Task: estimate the r²SCAN result for rock-salt LuS in Fm-3m.
Answer: r2SCAN electron-phonon resistivity at 300 K in the lowest-resistivity direction 26.72 μΩ·cm

Task: estimate the r2SCAN+rVV10 result for AgCsTe in Cmce.
Answer: average volume per atom 38.6 Å3/atom

Q: What does r²SCAN give for ClOTl in Pmmn?
A: The mean in-plane me* (r²SCAN) is 0.26 mₑ.

Task: estimate the derived from a calculation of effective masses (r2SCAN on HSE06+D3's structure, without spin-orbit coupling) result for InSb2Se4Br in C2/m.
Answer: average in-plane hole effective mass (r2SCAN) 0.47 mₑ

Task: estimate the r²SCAN result for ClLi4P in I4_1/a.
Answer: theoretical density 1.47 g cm⁻³, energy relative to competing phases 60 meV atom⁻¹ and cohesive energy (E_coh) 3.00 eV atom⁻¹

Q: What does r2SCAN+rVV10 give for CuZrTaSe5 in Cmc21?
A: The theoretical band gap Eg is 0.00 eV.

Task: estimate the r²SCAN result for LiLuPd2 in Fm-3m.
Answer: magnetic moment 0.00 μ_B/atom

Q: What does r²SCAN give for Sc3AsS2 in Immm?
A: The flat-surface solar absorptance is 48 % and the luminous transmittance in daylight (200 nm film) is 2 %.

Q: What does phonons at Γ and the response to a field (r2SCAN) give for calcite-type BInO3 (temperature: 300, bands: hse06, carriers: holes, doping: 19)?
A: The AMSET input static dielectric constant ε0 is 9.4 and the effective polar-mode energy Epo is 50 meV.

Q: What does HSE06 give for AgInTe2 in I-42d?
A: The ΔHf is -0.42 eV atom⁻¹.
When it is measured, the formation enthalpy is -123 kJ/mol.

Task: estimate the r²SCAN result for Rb2AlH5 in P4/mmm.
Answer: average volume per atom 17.4 Å3/atom

Q: What does r²SCAN give for Cu2Ge4Se7Si in Imm2?
A: The electron band mass is 0.45 mₑ.